DFT results

SevenNet-0 (machine-learned potential) predicts that the (001) face of α-Ge (d_slab = 5.8 Å, hydrogen termination) has a surface formation energy with respect to the bulk and H2 molecules of 0.360 J m-2. GGA-PBE gives the (110) face of chalcopyrite AgInSe2 (12.9 Å thick film) (remark: doubtful: it includes the strain energy of another functional's geometry) an E_surf of 0.27 J m-2. GGA-PBEsol predicts that a Cd-for-Ga substitution in Cu1 Ga2 In1 O4 in P-6m2 (1/8 substitution) has a substitution energy of 3.48 eV. PW91 predicts that neutral H in an interstitial position in Cu2 Ir1 in P-3m1 (biaxially strained by -1.5% in the (0001) plane ({111} in cubic notation), cell of 27 atoms) has a density of states N(E) averaged over approximately E_F ± 0.4 eV of 0.634 states/eV per atom. rVV10 gives a 2D sheet of Bi1 Sb2 Sc1 Te6 in Cm (1 monolayer) a formation enthalpy of -0.32 eV per atom. rev-vdW-DF2 predicts that LaSnPb2 in P4/mmm has a formation enthalpy of -0.47 eV per atom. PBE+D3(BJ) gives a 2D sheet of In1 Se1 in R3m (1 monolayer) a conduction-band effective mass of 0.18 m₀. vdW-DF-C09 predicts that Cd2 Cl6 Mg1 in P-31m has a conduction-band effective mass of 0.38 m₀. AM05 predicts that TaN in P-62m (remark: doubtful: it includes the strain energy of another functional's geometry) has a formation enthalpy of -1.46 eV per atom. Experimentally, TaN (phase not stated) has a formation enthalpy of -58.2 kcal/mol, or -1.26 eV/atom (298 K). GGA-PBE predicts that a (11-20)-oriented film of Ga1 Li1 Se2 (~8 Å thick, indexed on the ordered crystal's axes, outermost Se replaced by Te) has an electron affinity of 4.41 eV. PET-OMat-S (machine-learned potential) predicts that Co1 Cu1 in Pmmn has a cell volume per atom of 11.3 Å³/atom. DFT-LDA gives the (010) face of Ag1 Au2 in Immm (4.1 Å thick film) a density of states N(E) averaged over approximately E_F ± 0.2 eV of 0.328 states/eV per atom. GGA-PBEsol predicts that the (100) face of Ge1 Ru2 Si1 in P2_1 (4.8 Å thick film) has a nearest-neighbor distance averaged over all atoms of 2.415 Å, a separation of the film's two opposite outermost atomic planes of 3.281 Å and a minimum nearest-neighbour distance of 2.360 Å. GFN1-xTB (tight binding) gives a neutral Sn vacancy in GeSi3C3Sn in Pmm2 (32-atom cell) a density of states N(E) averaged over approximately E_F ± 0.4 eV of 0.177 states/eV per atom. r²SCAN gives Bi1 Br2 P2 V1 in Pm (remark: doubtful: it includes the strain energy of another functional's geometry) a formation enthalpy of -0.30 eV per atom. GGA-PBEsol predicts that Ba2 Nb2 O12 Sr1 Zr2 in R-3m has a conduction-band effective mass of 0.58 m₀.